Computed values

Compound	System	Theory	Remark	avg. reaction energy, zero to current coverage [eV]
initially clean Pt(111) after adsorption of 1.2 I atoms per nm²	reaction HI(g) → I(surface) + 1/2 H2(g), in-plane supercell area: 0.80 nm2	r2SCAN+rVV10	this method missed its lab check; r2SCAN+rVV10's magnetism here may be an artefact	-2.02